Simulation summary

## monoclinic zirconia, F in an interstitial position next to H in an interstitial position, charge +1, spin 1/2, about C1 symmetry, nucleus: Zr with 7 O at 2.06 to 2.33 Å and 1 F at 2.25 Å, 2.23 Å from the atom with the most spin
PBEsol on HSE06 geometries results
quadrupole interaction constant eQV_zz/h for zirconium-91: 25.6 MHz
site spin magnetisation (Voronoi-cell integration): -0.002 electrons